DFT results

Formula; Case; Method; Remark; Result
NbHCl4 + AlH3 → NbH2Cl3 + AlH2Cl (gas-phase ligand exchange); -; ωB97M-V//ωB97X-D3(BJ); not checked against measurements; "ΔH_r(T = 298 K) -40.4 kJ/mol; ΔG_rxn (100 °C, 1 bar) -51.4 kJ/mol; ΔG_rxn (200 °C, 1 bar) -54.2 kJ/mol; ΔG_rxn (300 °C, 1 bar) -57.0 kJ/mol; ΔG_rxn (400 °C, 1 bar) -59.8 kJ/mol"
Sr-doped polar orthorhombic ZrO2 (Pca2₁) with Sr on 6.25% of cation sites and charge-compensating vacancies on 3.12% of O sites; polar-phase (001) in-plane lattice, ε_∥ = -2%, this phase in its lowest-energy epitaxial orientation, single quasirandom Zr30Sr2O62 supercell; HSE06 on r2SCAN+rVV10 geometries; not checked against measurements; energy relative to the polar orthorhombic Pca2_1 film -21.8 meV per formula unit